Calculated properties

With r2SCAN+rVV10, we obtain for the reaction SiMe3(NHSiMe3) → SiMe3* + NHSiMe3* (dissociative adsorption) on bare monoclinic HfO2(-111) (1.31 nm² cell) a saddle-point distance R(Si···O) of the bond formed in the reaction of 1.82 Å, a saddle-point distance R(N···Hf) of the bond formed in the reaction of 2.22 Å and a TS bond length of the scissile Si-N bond of 2.04 Å.
With r2SCAN+rVV10, we obtain for the reaction O-SiHMe(OEt)* + O3 → O-SiMe(OEt)(OOOH)* (oxidant's insertion; following O-H* + SiHMe(OEt)2 → O-SiHMe(OEt)* + EtOH; the grafted Si is bonded to one O of the surface) on α-cristobalite SiO<sub>2</sub>(101) with 4.9 Q3 silanols (single Si-OH) per nm² (1.63 nm² cell) a R(Si-O) in the transition-state geometry, new bond of 3.92 Å, a R(H-O) in the transition-state geometry, new bond of 1.50 Å, a d(Si–H) at the TS (bond cleaved) of 1.60 Å and a lower-bound estimate of the transition structure's imaginary frequency of 170 cm^-1.